bare (110)-oriented tantalum surface, Cl atom (in BCl; bonded to B) of reacted BCl3 (split into BCl (on Ta) and 2 × Cl (on Ta)), at a coverage of 0.81/nm² by r2SCAN+rVV10 (remark: other products may be lower) -> d(Cl–B) 1.77 angstrom, vertical position with respect to the top non-H surface atom prior to adsorption 3.3 angstrom